Simulation summary

a C_3≡Si• defect near the interface of SiO2 on the polar faces of 4H-SiC (0.8 Å into the 4H-SiC from interface 1, the Si face, (0001), of 4H-SiC against SiO2, total charge -1, reaction: Si-H → H in one of that atom's back bonds) was studied in DFT-HSE06 (remark: one path at one site in one model; the bonds that change differ from those named; this method missed its lab check), where its energy of the transition state relative to the neutral passivated site alone and an electron at the conduction edge of 4H-SiC equals 3.51 eV and its energy of the final state relative to the neutral passivated site alone and an electron at the conduction edge of 4H-SiC equals 3.12 eV.